Calculated properties

formula & symmetry & system & theory & mean electron effective mass [electron masses] \\
\hline
Mg2Cd2HgSe5 & R3m, rhombohedral & - & PBEsol & 0.06 \\
Zn2InAl3O8 & R-3m, rhombohedral & - & PBE+D3(BJ) & 0.30 \\
GaAl2BP4 & Pm, monoclinic & - & PBE & 0.33 \\
Al3InN4 & Pm-3m, cubic & 6 GPa & PBE & 0.37 \\
ZnHgSSe & P3m1, trigonal & - & r2SCAN & 0.07 \\
Cd2SeS & P-4m2, tetragonal & - & PBE & 0.09 \\
LiBiZrTiO6 & Cm, monoclinic & - & PBEsol & 2.33 \\
cesium strontium bromide (CsSrBr3) & P1, triclinic & 2 GPa & LDA & 0.32 \\